First-principles data

Sb₂SeTe₂ in #160, sheet, 1 layer / RPBE+D3(BJ) (remark: doubtful) / electron affinity χ 3.93 eV
Cs₃BrI₂(100) surface in #65, 9.4 Å film / PBEsol / electron affinity χ 1.49 eV
BiSb₃Se₂Te₄, sheet / PBEsol / electron affinity χ 4.44 eV
In₂AlPSb₂(010) surface in #8, 8.8 Å film / PBEsol / electron affinity χ 4.01 eV